{"formula": "aqueous cleavage of the Si-O bond of SiF3-OPO(OH)2 (a cluster model of phosphosilicate glass) by HF with H3O⁺", "case": "3 additional explicit water molecules, 1 M preassociated etchant, associative pathway", "xc": "ωB97M-V/C-PCM//B3LYP-D4", "remark": "this method missed its lab check; the change with temperature is unreliable", "log10 of the pseudo-first-order Eyring rate constant per bond in s⁻¹ at 80 °C and 1 mol/L preassociated etchant": 6.7}
{"formula": "Ge–O bond cleavage in Ge(OH)2F-OSiH3 (a cluster model of SiGe oxide) by HCl in aqueous solution", "case": "3 additional explicit water molecules, 1 M preassociated etchant, associative pathway", "xc": "PBE0-D3(BJ)/SMD//B3LYP-D4", "remark": "this method missed its lab check; the change with temperature is unreliable", "log10 of the pseudo-first-order Eyring rate constant per bond in s⁻¹ at 80 °C and 1 mol/L preassociated etchant": 6.7}